Calculated properties

Compound, Symmetry, Functional, Principal component of the electric field gradient at the silicon site [×10²¹ V/m²], ηQ(Si), Principal component of the electric field gradient at the boron site [×10²¹ V/m²], ηQ(B), Unsigned quadrupole coupling constant (QCC) of B [MHz], Highest NQR transition frequency for B [MHz]
hexagonal BHo5Si3, #193, r2SCAN, 3.34, 0.32, 0.59, 0.00, 0.582, 0.291